DFT results

Crystal & Space group & Theory & Remark & Energy of mixing from Sn3Ge4Si3 and Sn3Ge4C3 in the Cm structure [meV/atom] \\
\hline
Sn$_{3}$Ge$_{4}$SiC$_{2}$ & Cm, No. 8 & PBEsol & doubtful: it includes the strain energy of another functional's geometry & 23.87 \\